Relaxed structures from a DFT study of interstitial O near the interface of HfSiO4 on Si(001)

They can include metastable forms and reference structures, such as a clean host or a free molecule. Learned potentials proposed many of the starting structures, and made any amorphous part.

A periodic cell (H4Hf19O89Si123, charge -2), relaxed in r2SCAN:
235
Lattice="10.8885 0 0 0 10.8885 0 -1.2979 0.0441 32.6726" pbc="T T T"
O 1.206 3.856 0.102
O 3.516 6.75 0.128
O 9.19 1.322 0.163
Si 0.254 5.163 0.408
Si 4.765 5.726 0.499
Si 5.581 10.246 0.489
Si 8.081 2.435 0.643
Si 7.336 8.632 0.614
Si 10.314 0.236 0.697
Si 2.269 2.815 0.818
O 10.234 7.812 0.798
Si 2.493 7.903 0.751
Si 9.43 9.122 1.573
Si 9.314 4.131 1.708
Si 0.619 7.034 1.742
Si 6.458 1.214 1.8
Si 6.4 6.859 1.815
Si 3.806 9.497 1.883
Si 3.776 4.144 1.977
Si 0.98 1.35 2.076
Si 7.887 5.48 3.071
Si 7.959 10.808 3.142
Si 5.176 2.684 3.161
Si 2.346 5.589 3.225
Si 10.555 2.83 3.308
Si 5.106 8.145 3.322
Si 2.442 10.867 3.264
Si 10.542 8.242 3.47
Si 6.558 4.087 4.503
Si 3.795 1.383 4.588
Si 9.173 1.384 4.567
Si 1.087 4.158 4.615
Si 9.153 6.792 4.624
Si 6.536 9.564 4.574
Si 3.754 6.792 4.659
Si 1.111 9.565 4.705
Si 5.152 0.009 5.945
Si 2.414 2.743 5.95
Si 7.879 2.756 5.947
Si 5.189 5.443 5.924
Si 10.585 0.075 5.957
Si 10.567 5.462 5.969
Si 2.449 8.179 6.034
Si 7.822 8.174 5.978
Si 1.063 1.396 7.348
Si 6.507 1.391 7.295
Si 3.807 4.097 7.287
Si 9.227 4.102 7.346
Si 1.036 6.828 7.331
Si 9.234 9.549 7.288
Si 6.497 6.804 7.357
Si 3.806 9.561 7.363
Si 7.87 0.017 8.646
Si 2.434 5.464 8.646
Si 2.423 0.026 8.71
Si 5.158 2.749 8.659
Si -0.296 2.751 8.711
Si 7.88 5.465 8.719
Si -0.305 8.204 8.673
Si 5.148 8.181 8.72
Si 3.816 1.404 10.033
Si 9.205 1.368 10.035
Si 1.098 4.121 10.04
Si 6.499 4.094 10.062
Si 3.757 6.816 10.054
Si 9.241 6.852 10.052
Si 1.056 9.533 10.055
Si 6.54 9.551 10.052
Si 5.176 0.042 11.391
Si 7.839 2.704 11.421
Si 2.488 2.782 11.392
Si -0.261 5.498 11.382
Si 5.134 5.471 11.412
Si 2.408 8.172 11.437
Si 7.885 8.191 11.436
Si -0.325 10.893 11.383
Si 1.098 1.379 12.634
Si 9.239 4.118 12.666
Si 3.823 9.56 12.724
Si 3.825 4.123 12.835
Si 1.061 6.814 12.837
Si 6.489 6.831 12.772
Si 9.229 9.559 12.814
Si 6.482 1.359 12.854
Si -0.233 2.759 13.928
Si 2.434 0.043 14.009
Si 7.85 5.403 14.05
Si 5.165 8.25 14.143
Si 5.149 2.749 14.25
Si 2.463 5.48 14.207
Si -0.325 8.181 14.183
Si 7.846 10.87 14.218
Si 9.319 1.456 15.3
Si 1.052 4.038 15.42
Si 9.084 6.825 15.444
Si 1.15 9.574 15.419
Si 3.66 1.38 15.511
Si 6.601 4.077 15.585
Si 3.855 6.876 15.553
Si 6.519 9.496 15.691
Si -0.128 0.208 16.62
Si -0.501 5.301 16.587
Si 5.622 5.881 16.72
Si 8.357 2.972 16.796
Si 2.739 8.528 16.824
Si 4.895 10.792 16.826
Si 2.014 2.452 16.89
Si 7.318 7.547 16.895
O 9.362 4.204 17.266
O 0.897 1.288 17.403
O 3.849 9.642 17.547
H 9.975 10.352 17.636
O 0.326 6.175 17.683
O 5.359 0.826 18.111
O 8.202 2.045 18.104
H 5.247 5.531 18.112
O 2.083 8.2 18.293
O 2.388 2.991 18.374
O 7.623 7.539 18.514
Hf 0.585 7.164 19.314
O 3.154 0.645 19.623
Si 4.785 1.001 19.607
O -0.309 0.451 19.838
O 9.92 8.562 19.772
Hf 3.2 9.413 19.877
Hf 8.842 1.721 19.951
Hf 1.517 2.094 19.969
O 9.812 5.884 20.012
O -0.114 3.263 20.145
O 4.154 7.729 20.106
O 5.094 2.445 20.238
O 7.517 0.381 20.294
O 4.333 5.041 20.26
O 1.944 6.248 20.334
O 1.277 9.221 20.342
O 8.322 3.636 20.444
Hf 8.241 7.287 20.37
Si -0.225 9.843 20.509
O 5.208 10.536 20.466
Si 9.711 4.386 20.72
Si 3.515 6.363 20.746
Si 4.242 3.614 21.019
O 2.7 3.165 21.09
O 7.613 8.991 21.275
Si 6.628 10.363 21.439
O 7.048 6.224 21.659
O 1.392 0.949 21.881
O 3.18 9.766 22.046
O 9.339 1.664 22.095
O -0.623 9.904 22.069
O 9.953 4.726 22.296
O 3.624 6.557 22.326
O 9.3 7.36 22.35
O 4.906 3.876 22.508
O 6.92 0.58 22.643
O 5.749 9.249 22.597
Si 2.675 0.301 22.71
O 3.842 1.36 22.915
Si 8.031 1.675 23.116
Si 9.664 6.033 23.223
Hf 7.356 8.01 23.203
Hf -0.174 0.391 23.32
Hf 6.548 5.04 23.348
Hf 4.138 8.2 23.312
O 7.353 3.118 23.365
O 5.744 6.973 23.899
O 2.099 7.994 24.017
O 8.255 5.903 24.06
O 1.86 10.901 24.096
Hf 4.578 2.68 24.219
O 0.059 6.183 24.166
O 8.915 1.005 24.343
O 7.846 9.161 24.654
Si 1.353 6.822 24.877
O -0.234 10.021 24.941
O 5.677 1.286 25.015
O 4.02 9.23 25.124
O 5.622 4.379 25.166
O 2.45 5.667 25.202
O 3.001 3.115 25.317
Hf 1.781 9.431 25.731
Hf 8.878 10.334 25.806
Si 2.526 4.393 26.205
O 0.959 7.685 26.186
Si 5.919 1.09 26.584
Si 4.549 9.255 26.666
O 7.466 0.712 26.912
O -1.035 1.186 26.929
O 1.06 4.282 26.908
O 5.653 8.127 27.027
O 5.107 10.7 27.089
Hf 5.697 4.416 27.246
O 1.241 10.692 27.151
O 5.586 2.485 27.284
O 3.585 4.613 27.435
O 3.153 9.104 27.447
O 8.987 9.173 27.394
O 7.623 4.692 27.72
Si 0.236 0.8 27.8
O 1.147 2.043 28.383
Si 5.808 7.654 28.603
Hf 8.441 1.104 28.68
O 5.189 6.151 28.654
Hf 0.607 4.121 28.768
O 9.581 3.198 28.88
Si 8.492 8.89 28.905
O 3.557 0.888 29.039
Si 8.66 4.594 28.965
O -0.918 5.609 28.971
O 7.393 7.684 28.968
O -0.555 0.292 29.149
O 5.268 3.822 29.532
O 4.92 8.609 29.526
O 7.86 10.273 29.451
Si 2.324 1.723 29.572
O 1.651 5.743 29.579
O 7.175 2.081 29.738
Hf 3.68 5.058 29.745
Hf 3.375 9.83 29.694
O -1.072 8.509 29.811
O 1.656 8.835 29.835
O 2.413 3.333 29.895
O 7.739 4.548 30.309
Si 6.563 3.395 30.427
Hf 0.22 7.033 30.388
O 1.598 0.695 30.59
Hf 0.219 10.116 30.747
O 3.933 5.379 31.622
O -0.805 5.944 31.608
O 3.823 10.268 31.58
O 6.132 3.148 31.947
H 6.266 8.219 31.882
O 0.507 8.427 31.969
O -1.002 10.863 32.015
H 1.707 2.153 32.416

A periodic cell (H4Hf19O89Si123, charge -1, net moment 1 μB), relaxed in r2SCAN:
235
Lattice="10.8885 0 0 0 10.8885 0 -1.2979 0.0441 32.6726" pbc="T T T"
O 9.072 1.284 0.05
O 1.321 4 0.021
O 3.65 6.798 0.116
Si 0.299 5.236 0.405
Si 4.888 5.768 0.447
Si 5.641 10.238 0.457
Si 8.069 2.474 0.569
Si 7.469 8.667 0.606
Si 2.398 2.962 0.728
Si 2.586 7.914 0.701
Si 9.353 4.15 1.644
Si 1.012 1.428 1.746
Si 6.477 1.239 1.761
Si 6.5 6.883 1.772
Si 3.856 9.514 1.842
Si 3.908 4.195 1.936
Si 1.121 6.727 2.033
Si 9.161 9.506 1.954
Si 7.918 5.46 3.035
Si 2.394 0.013 3.073
Si 5.197 2.675 3.154
Si 10.61 2.794 3.153
Si 10.57 8.139 3.218
Si 7.869 0.034 3.264
Si 5.148 8.142 3.26
Si 2.517 5.441 3.377
Si 3.751 1.361 4.499
Si 9.259 1.43 4.549
Si 6.585 4.081 4.473
Si 9.199 6.778 4.544
Si 1.087 9.538 4.51
Si 1.079 4.059 4.609
Si 6.507 9.531 4.598
Si 3.839 6.833 4.684
Si 5.112 0.014 5.907
Si 10.622 0.027 5.88
Si 2.438 2.695 5.939
Si 7.904 2.763 5.918
Si 5.231 5.421 5.919
Si 10.584 5.443 5.92
Si 2.431 8.214 5.948
Si 7.871 8.153 5.931
Si 6.51 1.384 7.243
Si 9.257 9.543 7.245
Si 1.076 1.347 7.311
Si 3.823 4.08 7.261
Si 9.248 4.1 7.32
Si 1.058 6.824 7.267
Si 6.537 6.794 7.326
Si 3.786 9.558 7.325
Si 5.176 2.738 8.634
Si 2.446 5.46 8.603
Si -0.287 8.189 8.632
Si 7.875 10.895 8.598
Si 2.431 0.013 8.7
Si -0.282 2.725 8.669
Si 7.898 5.451 8.7
Si 5.154 8.172 8.668
Si 3.828 1.396 10.012
Si 9.207 1.358 10
Si 1.109 4.108 9.996
Si 6.509 4.084 10.042
Si 3.771 6.807 10.019
Si 9.258 6.846 10.026
Si 1.061 9.515 10.036
Si 6.543 9.544 10.009
Si 5.185 0.03 11.366
Si 7.848 2.693 11.401
Si 2.496 2.778 11.367
Si -0.25 5.48 11.353
Si 5.141 5.464 11.389
Si 2.42 8.158 11.413
Si 7.888 8.185 11.403
Si -0.324 10.884 11.357
Si 1.098 1.376 12.613
Si 9.246 4.11 12.649
Si 3.83 9.552 12.706
Si 6.485 1.349 12.834
Si 3.83 4.119 12.816
Si 1.068 6.797 12.812
Si 6.494 6.827 12.753
Si 9.228 9.552 12.791
Si -0.233 2.753 13.924
Si 2.439 0.04 13.991
Si 7.856 5.399 14.037
Si 5.167 8.242 14.137
Si 5.153 2.743 14.233
Si 2.469 5.472 14.199
Si -0.324 8.165 14.155
Si 7.843 10.858 14.203
Si 9.309 1.445 15.291
Si 1.051 4.037 15.418
Si 9.084 6.822 15.437
Si 1.149 9.559 15.387
Si 3.663 1.382 15.5
Si 6.605 4.072 15.574
Si 3.853 6.873 15.552
Si 6.517 9.493 15.689
Si -0.136 0.184 16.593
Si -0.497 5.307 16.594
Si 5.622 5.873 16.715
Si 8.359 2.962 16.806
Si 2.726 8.532 16.828
Si 4.89 10.795 16.826
Si 2.003 2.441 16.891
Si 7.32 7.544 16.909
O 9.363 4.201 17.247
O 0.894 1.262 17.347
O 3.84 9.646 17.516
H 9.983 10.324 17.617
O 0.31 6.181 17.695
O 5.345 0.825 18.114
O 8.208 2.05 18.119
H 5.241 5.506 18.102
O 2.044 8.225 18.282
O 2.352 2.979 18.374
O 7.624 7.542 18.52
Hf 0.568 7.181 19.335
O 3.14 0.653 19.622
Si 4.772 1.01 19.614
O 9.898 8.578 19.795
O -0.336 0.465 19.851
Hf 3.185 9.429 19.922
Hf 8.824 1.737 19.992
Hf 1.506 2.117 20.018
O 9.8 5.906 20.039
O 4.152 7.741 20.047
O 5.079 2.456 20.243
O -0.122 3.285 20.184
O 7.491 0.404 20.318
O 4.333 5.055 20.28
O 1.948 6.279 20.34
Hf 8.219 7.309 20.407
O 1.254 9.229 20.352
O 8.312 3.658 20.468
Si -0.246 9.86 20.532
O 5.19 10.55 20.481
Si 3.526 6.394 20.739
Si 9.699 4.41 20.755
Si 4.245 3.629 21.044
O 2.702 3.183 21.112
O 7.59 9.016 21.306
Si 6.604 10.386 21.468
O 7.02 6.254 21.68
O 1.38 0.97 21.878
O 3.165 9.768 22.046
O 9.306 1.676 22.135
O -0.641 9.921 22.093
O 9.937 4.755 22.33
O 3.653 6.629 22.312
O 9.279 7.384 22.375
O 4.902 3.872 22.533
O 5.723 9.275 22.631
Si 2.65 0.306 22.707
O 6.883 0.611 22.666
O 3.836 1.331 22.982
Si 7.999 1.691 23.164
Si 9.644 6.062 23.258
Hf 7.348 8.051 23.252
Hf -0.218 0.391 23.375
O 7.306 3.132 23.406
Hf 6.519 5.072 23.372
Hf 4.135 8.224 23.379
O 5.73 7.011 23.953
O 1.795 10.855 24.046
O 8.228 5.934 24.083
O 2.099 7.985 24.065
O 0.025 6.223 24.217
Hf 4.659 2.634 24.258
O 8.883 1.029 24.393
O 7.822 9.238 24.669
Si 1.327 6.835 24.942
O -0.284 10.054 25.032
O 5.786 1.283 25.109
O 5.615 4.416 25.179
O 3.956 9.298 25.197
O 3.064 3.114 25.319
O 2.391 5.65 25.265
Hf 1.743 9.479 25.715
Hf 8.802 10.383 25.917
Si 2.52 4.346 26.224
O 0.947 7.724 26.238
Si 5.989 1.113 26.702
Si 4.473 9.352 26.746
O 1.49 0.233 26.798
O 1.065 4.162 26.942
O -1.035 1.208 27.025
O 7.498 0.708 27.118
O 5.549 8.193 27.102
Hf 5.687 4.458 27.243
O 5.067 10.774 27.175
O 5.605 2.542 27.308
O 8.855 9.06 27.382
O 3.559 4.593 27.47
O 3.069 9.196 27.533
Si 0.34 0.773 27.702
O 7.598 4.813 27.729
O 1.002 2 28.6
O 5.121 6.155 28.663
Si 5.704 7.672 28.656
O 9.538 3.268 28.85
Hf 0.577 4.088 28.799
Si 8.434 8.858 28.92
O -0.298 10.745 28.877
Hf 8.67 1.138 28.962
Si 8.628 4.657 28.965
O -0.922 5.637 29.031
O 3.409 0.852 29.141
O 7.274 7.716 29.059
O 5.242 3.819 29.519
O 1.631 5.72 29.603
O 4.782 8.561 29.616
O 7.982 10.264 29.561
Si 2.2 1.676 29.749
O 7.159 2.081 29.732
Hf 3.648 5.02 29.719
Hf 3.237 9.792 29.723
O -1.155 8.413 29.835
O 1.51 8.798 29.881
O 2.361 3.304 29.993
O 7.708 4.562 30.312
Si 6.542 3.397 30.389
Hf 0.202 7.046 30.353
O 1.528 0.601 30.779
Hf 0.011 10.117 30.784
O -1.172 1.215 30.918
O 4.001 5.363 31.603
O 3.849 10.257 31.594
O -0.942 6.114 31.692
O 6.08 3.198 31.924
H 6.603 8.313 31.912
O 0.507 8.382 32.009
H 1.89 2.337 32.347
O -1.249 10.16 32.409
Si 9.301 0.848 32.475

A periodic cell (H4Hf19O89Si123, charge -1, net moment 1 μB), relaxed in r2SCAN:
235
Lattice="10.8885 0 0 0 10.8885 0 -1.2979 0.0441 32.6726" pbc="T T T"
O 1.206 3.849 0.096
O 3.528 6.764 0.148
O 9.204 1.322 0.177
Si 0.267 5.164 0.395
Si 4.779 5.736 0.481
Si 5.58 10.246 0.463
Si 8.099 2.445 0.636
Si 7.34 8.638 0.608
Si 10.337 0.242 0.688
Si 2.498 7.923 0.729
Si 2.274 2.807 0.799
O 10.23 7.786 0.83
Si 9.441 9.118 1.565
Si 9.325 4.142 1.706
Si 0.636 7.037 1.749
Si 6.467 1.213 1.778
Si 6.411 6.858 1.806
Si 3.781 4.144 1.948
Si 3.81 9.511 1.87
Si 0.994 1.352 2.074
Si 7.896 5.485 3.067
Si 5.183 2.684 3.171
Si 7.913 10.822 3.193
Si 10.556 2.826 3.296
Si 2.35 5.544 3.256
Si 5.099 8.14 3.3
Si 2.452 10.871 3.263
Si 10.552 8.251 3.507
Si 6.562 4.096 4.498
Si 3.798 1.383 4.59
Si 9.19 1.385 4.574
Si 1.066 4.139 4.635
Si 9.152 6.788 4.632
Si 6.514 9.533 4.592
Si 3.744 6.808 4.655
Si 1.123 9.582 4.718
Si 7.87 2.756 5.946
Si 5.18 5.438 5.917
Si 5.149 0.013 5.954
Si 10.589 0.076 5.972
Si 2.42 2.736 5.96
Si 10.563 5.462 5.983
Si 2.446 8.183 6.045
Si 7.823 8.165 5.991
Si 6.507 1.39 7.3
Si 3.807 4.097 7.291
Si 9.223 4.096 7.349
Si 1.035 6.827 7.338
Si 9.232 9.549 7.295
Si 1.063 1.398 7.358
Si 6.486 6.798 7.357
Si 3.806 9.561 7.37
Si 2.422 0.026 8.716
Si 7.869 0.017 8.651
Si 5.157 2.748 8.663
Si -0.298 2.751 8.719
Si 2.433 5.463 8.65
Si 7.871 5.457 8.717
Si -0.308 8.202 8.68
Si 5.146 8.179 8.726
Si 3.815 1.403 10.037
Si 9.203 1.367 10.04
Si 1.096 4.121 10.043
Si 6.495 4.091 10.067
Si 3.755 6.815 10.058
Si 9.235 6.848 10.052
Si 1.054 9.531 10.061
Si 6.538 9.551 10.054
Si 5.174 0.04 11.393
Si 7.836 2.702 11.425
Si 2.486 2.781 11.395
Si -0.266 5.496 11.383
Si 5.13 5.469 11.415
Si 2.406 8.17 11.44
Si 7.882 8.19 11.436
Si -0.327 10.892 11.387
Si 1.095 1.378 12.637
Si 9.236 4.117 12.669
Si 3.821 9.559 12.725
Si 3.822 4.122 12.838
Si 1.056 6.812 12.837
Si 6.486 6.83 12.772
Si 9.227 9.557 12.814
Si 6.478 1.358 12.856
Si -0.237 2.758 13.932
Si 2.432 0.042 14.012
Si 7.846 5.402 14.052
Si 5.161 8.248 14.146
Si 2.459 5.479 14.21
Si -0.328 8.179 14.184
Si 7.843 10.867 14.218
Si 5.146 2.748 14.252
Si 9.313 1.453 15.3
Si 1.047 4.038 15.423
Si 9.08 6.823 15.445
Si 1.146 9.57 15.418
Si 3.659 1.38 15.512
Si 6.596 4.077 15.587
Si 3.851 6.874 15.555
Si 6.517 9.496 15.691
Si -0.134 0.203 16.619
Si -0.504 5.303 16.591
Si 5.617 5.88 16.724
Si 8.354 2.971 16.8
Si 2.736 8.529 16.828
Si 4.894 10.792 16.827
Si 2.01 2.45 16.892
Si 7.315 7.547 16.897
O 9.358 4.204 17.264
O 0.893 1.284 17.39
O 3.848 9.641 17.538
H 9.972 10.346 17.634
O 0.324 6.18 17.68
O 5.358 0.824 18.11
O 8.2 2.041 18.103
H 5.243 5.529 18.115
O 2.076 8.205 18.293
O 2.382 2.988 18.373
O 7.623 7.54 18.511
Hf 0.582 7.166 19.318
O 3.152 0.645 19.62
Si 4.784 1.001 19.607
O -0.311 0.452 19.837
O 9.915 8.564 19.772
Hf 3.197 9.416 19.89
Hf 8.84 1.721 19.955
Hf 1.517 2.097 19.978
O 9.811 5.885 20.01
O -0.115 3.264 20.146
O 4.154 7.731 20.097
O 5.093 2.447 20.232
O 7.514 0.383 20.296
O 4.334 5.044 20.252
O 1.944 6.249 20.33
O 1.272 9.217 20.346
O 8.321 3.638 20.444
Hf 8.241 7.289 20.371
Si -0.228 9.844 20.51
O 5.205 10.537 20.468
Si 9.711 4.387 20.721
Si 3.516 6.366 20.74
Si 4.244 3.618 21.013
O 2.702 3.17 21.092
O 7.609 8.991 21.275
Si 6.625 10.363 21.44
O 7.047 6.225 21.657
O 1.392 0.949 21.882
O 3.176 9.764 22.047
O 9.337 1.665 22.097
O -0.626 9.907 22.07
O 9.954 4.729 22.296
O 3.626 6.561 22.32
O 9.3 7.361 22.349
O 4.908 3.88 22.502
O 6.917 0.578 22.646
O 5.745 9.248 22.599
Si 2.674 0.3 22.711
O 3.844 1.357 22.91
Si 8.027 1.674 23.116
Si 9.665 6.035 23.223
Hf 7.354 8.009 23.202
Hf -0.175 0.395 23.318
Hf 6.552 5.042 23.34
Hf 4.138 8.195 23.316
O 7.347 3.116 23.367
O 5.743 6.971 23.901
O 2.095 7.997 24.015
O 8.255 5.904 24.059
O 1.86 10.904 24.098
Hf 4.58 2.68 24.205
O 0.058 6.184 24.171
O 8.914 1.003 24.343
O 7.843 9.158 24.655
Si 1.354 6.822 24.876
O -0.23 10.021 24.944
O 5.677 1.293 25.015
O 4.008 9.227 25.134
O 5.624 4.381 25.164
O 2.457 5.67 25.2
O 3.01 3.116 25.314
Hf 1.774 9.433 25.726
Hf 8.876 10.332 25.799
Si 2.532 4.393 26.198
O 0.969 7.683 26.191
Si 5.921 1.095 26.58
Si 4.55 9.26 26.668
O 7.466 0.708 26.907
O -1.035 1.19 26.924
O 1.066 4.282 26.9
O 5.656 8.135 27.033
O 5.105 10.707 27.087
Hf 5.704 4.419 27.227
O 1.236 10.674 27.17
O 5.603 2.489 27.293
O 3.589 4.609 27.436
O 8.985 9.176 27.392
O 3.163 9.109 27.468
O 7.626 4.703 27.718
Si 0.233 0.8 27.794
O 1.151 2.041 28.373
O 5.192 6.148 28.649
Si 5.808 7.653 28.604
Hf 8.436 1.109 28.67
Hf 0.611 4.117 28.756
O 9.585 3.208 28.872
Si 8.486 8.896 28.899
O 3.561 0.882 29.034
Si 8.662 4.603 28.961
O -0.913 5.619 28.976
O 7.392 7.687 28.976
O -0.561 0.304 29.148
O 5.268 3.819 29.544
O 4.918 8.598 29.54
O 7.858 10.279 29.451
Si 2.328 1.72 29.559
O 1.653 5.741 29.573
Hf 3.686 5.055 29.724
Hf 3.369 9.817 29.661
O 7.187 2.084 29.752
O -1.076 8.515 29.806
O 1.645 8.819 29.831
O 2.415 3.329 29.889
O 7.744 4.556 30.309
Si 6.57 3.401 30.424
Hf 0.218 7.031 30.355
O 1.599 0.688 30.578
Hf 0.22 10.113 30.723
O 3.933 5.388 31.612
O -0.795 5.956 31.612
O 3.821 10.264 31.565
H 6.308 8.232 31.882
O 6.146 3.157 31.952
O 0.499 8.426 31.964
O -0.99 10.852 32.016
H 1.71 2.142 32.4

A periodic cell (H4Hf19O89Si123), relaxed in r2SCAN:
235
Lattice="10.8885 0 0 0 10.8885 0 -1.2979 0.0441 32.6726" pbc="T T T"
O 1.221 3.943 0.067
O 3.596 6.823 0.078
O 9.306 1.45 0.156
Si 7.169 8.428 0.351
Si 5.583 10.233 0.391
Si 0.26 5.227 0.454
Si 4.801 5.751 0.456
Si 8.131 2.493 0.629
O 8.743 8.793 0.635
Si 10.481 0.455 0.733
Si 2.314 2.905 0.742
Si 2.544 7.931 0.716
Si 6.504 1.198 1.729
Si 9.337 4.188 1.732
Si 6.392 6.828 1.842
Si 3.832 9.537 1.847
Si 3.864 4.136 1.906
Si 9.416 9.628 1.894
Si 1.118 1.493 2.098
Si 1.123 6.718 2.063
Si 5.225 2.663 3.13
Si 7.905 5.493 3.094
Si 2.49 0.005 3.248
Si 7.872 10.845 3.225
Si 10.586 2.867 3.308
Si 5.103 8.154 3.29
Si 10.634 8.168 3.276
Si 2.522 5.415 3.384
Si 6.585 4.073 4.491
Si 3.84 1.386 4.582
Si 9.235 1.386 4.568
Si 9.212 6.821 4.572
Si 1.13 9.531 4.612
Si 6.511 9.516 4.614
Si 1.092 4.109 4.702
Si 3.824 6.819 4.708
Si 10.626 0.028 5.923
Si 7.898 2.741 5.937
Si 5.234 5.417 5.937
Si 5.171 0.017 5.962
Si 2.462 2.707 5.984
Si 10.588 5.492 5.975
Si 2.45 8.189 6.02
Si 7.876 8.163 5.968
Si 1.09 1.353 7.339
Si 6.536 1.387 7.304
Si 3.836 4.091 7.302
Si 9.253 4.095 7.327
Si 1.061 6.836 7.339
Si 6.545 6.788 7.346
Si 9.262 9.549 7.285
Si 3.819 9.556 7.356
Si 7.897 0.011 8.646
Si 2.456 5.461 8.645
Si -0.271 2.733 8.688
Si 5.185 2.742 8.669
Si 7.905 5.442 8.716
Si -0.286 8.203 8.678
Si 5.174 8.168 8.698
Si 2.446 10.898 8.719
Si 3.837 1.395 10.034
Si 9.228 1.365 10.03
Si 1.117 4.107 10.025
Si 3.783 6.811 10.047
Si 9.262 6.84 10.048
Si 6.558 9.541 10.039
Si 6.521 4.086 10.069
Si 1.074 9.524 10.065
Si 5.195 0.029 11.385
Si 7.859 2.694 11.421
Si 2.505 2.775 11.387
Si -0.242 5.482 11.373
Si 5.151 5.465 11.41
Si 2.43 8.161 11.434
Si 7.898 8.181 11.427
Si -0.307 10.89 11.383
Si 1.113 1.375 12.634
Si 9.255 4.111 12.664
Si 3.839 9.553 12.722
Si 6.497 1.349 12.849
Si 3.838 4.117 12.831
Si 1.077 6.8 12.828
Si 6.501 6.827 12.77
Si 9.242 9.551 12.805
Si -0.222 2.753 13.93
Si 2.449 0.037 14.007
Si 7.861 5.397 14.045
Si 5.175 8.242 14.147
Si 5.16 2.74 14.243
Si 2.476 5.471 14.208
Si -0.313 8.169 14.171
Si 7.856 10.858 14.214
Si 9.325 1.446 15.295
Si 1.059 4.035 15.421
Si 9.092 6.82 15.437
Si 1.159 9.562 15.406
Si 3.671 1.378 15.509
Si 6.609 4.072 15.577
Si 3.862 6.869 15.556
Si 6.526 9.494 15.691
Si -0.123 0.193 16.611
Si -0.495 5.3 16.588
Si 5.63 5.871 16.719
Si 8.362 2.964 16.794
Si 2.741 8.524 16.829
Si 4.899 10.79 16.831
Si 2.015 2.446 16.891
Si 7.323 7.543 16.891
O 9.367 4.197 17.254
O 0.903 1.273 17.379
O 3.852 9.638 17.532
H 9.987 10.33 17.625
O 0.324 6.181 17.677
O 5.35 0.825 18.115
O 8.199 2.035 18.095
H 5.258 5.515 18.11
O 2.071 8.209 18.291
O 2.374 2.989 18.372
O 7.622 7.54 18.505
Hf 0.568 7.172 19.316
O 3.136 0.649 19.618
Si 4.768 1.006 19.609
O -0.331 0.456 19.837
O 9.898 8.569 19.775
Hf 3.181 9.422 19.895
Hf 8.821 1.726 19.955
Hf 1.5 2.103 19.977
O 9.796 5.891 20.007
O -0.131 3.267 20.145
O 4.137 7.738 20.113
O 5.074 2.453 20.233
O 7.491 0.392 20.302
O 4.315 5.052 20.254
O 1.925 6.255 20.331
O 1.255 9.223 20.341
O 8.305 3.643 20.438
Hf 8.227 7.295 20.372
Si -0.246 9.849 20.51
O 5.183 10.541 20.473
Si 9.694 4.393 20.718
Si 3.495 6.371 20.747
Si 4.223 3.624 21.01
O 2.682 3.175 21.092
O 7.585 8.995 21.276
Si 6.603 10.368 21.444
O 7.027 6.229 21.659
O 1.366 0.956 21.884
O 9.314 1.669 22.104
O 3.15 9.771 22.054
O -0.643 9.911 22.072
O 9.932 4.733 22.294
O 3.594 6.563 22.329
O 9.277 7.366 22.351
O 4.882 3.887 22.503
O 5.72 9.251 22.605
Si 2.644 0.305 22.715
O 6.892 0.581 22.653
O 3.811 1.365 22.919
Si 7.999 1.681 23.119
Si 9.641 6.037 23.223
Hf 7.328 8.011 23.201
Hf -0.205 0.407 23.314
Hf 6.531 5.048 23.331
Hf 4.11 8.2 23.316
O 7.324 3.125 23.366
O 5.717 6.974 23.9
O 2.058 8.009 24.018
O 8.23 5.907 24.059
O 1.828 10.916 24.103
Hf 4.538 2.696 24.201
O 0.031 6.181 24.177
O 8.883 1.008 24.349
O 7.819 9.151 24.666
Si 1.323 6.831 24.877
O 5.646 1.322 25.016
O -0.258 10.037 24.957
O 3.963 9.233 25.136
O 5.596 4.391 25.171
O 2.432 5.688 25.214
O 2.976 3.13 25.331
Hf 1.721 9.445 25.722
Hf 8.839 10.338 25.797
Si 2.504 4.411 26.208
O 0.932 7.692 26.193
Si 5.885 1.108 26.578
Si 4.513 9.27 26.662
O 7.425 0.704 26.911
O 9.81 1.194 26.941
O 1.041 4.314 26.926
O 5.62 8.145 27.029
O 5.059 10.722 27.074
Hf 5.681 4.431 27.214
O 1.174 10.632 27.231
O 5.594 2.502 27.308
O 3.564 4.623 27.45
O 8.955 9.2 27.414
O 3.129 9.116 27.476
O 7.597 4.737 27.734
Si 0.183 0.795 27.814
O 1.109 2.044 28.364
Si 5.767 7.672 28.601
Hf 8.385 1.12 28.671
O 5.156 6.166 28.663
Hf 0.576 4.12 28.772
O 9.547 3.233 28.877
Si 8.442 8.917 28.912
O 3.53 0.885 29.002
Si 8.623 4.624 28.98
O -0.947 5.638 29.049
O 7.348 7.708 28.991
O -0.616 0.334 29.185
Si 2.299 1.721 29.532
O 4.868 8.63 29.519
O 7.815 10.296 29.474
O 5.232 3.823 29.558
O 1.601 5.735 29.642
Hf 3.3 9.82 29.612
Hf 3.66 5.06 29.714
O 7.159 2.099 29.78
O -1.121 8.531 29.833
O 2.384 3.326 29.879
O 1.585 8.782 29.893
O 7.707 4.577 30.328
Si 6.537 3.42 30.434
Hf 0.156 7.034 30.388
O 1.578 0.667 30.541
Hf 0.183 10.113 30.723
O 3.777 10.295 31.518
O 3.96 5.37 31.609
O -0.945 6.098 31.721
H 5.818 7.913 31.656
O 6.129 3.191 31.973
O 0.404 8.432 32.048
O -0.934 10.871 32.09
H 1.692 2.211 32.326
